First-principles data

compound	case	method	remark	result
single O vacancy near where Al2O3 meets the In-terminated (001) face of InP	0.1 Å into the amorphous Al2O3 from interface 1, the upper cation-terminated (001) face of InP against Al2O3	HSE06	one site in one model; a metastable level; includes a wider rearrangement of the stack; this method missed its lab check	(+1/0) charge transition level above the VBM of InP 0.22 eV
single O vacancy near where HfO2 meets the In-terminated (001) face of InP	3.3 Å into the amorphous HfO2 from interface 1, the upper cation-terminated (001) face of InP against HfO2, at a site bonded to 4 Hf	r2SCAN	one site in one model; one charge is only metastable; not converged with the cell's size; a lower structure may be missing; the same calculation in HSE06 missed its lab check	(+2/+1) charge transition level above the VBM of InP 4.30 eV; (+2/0) charge transition level above the VBM of InP 3.01 eV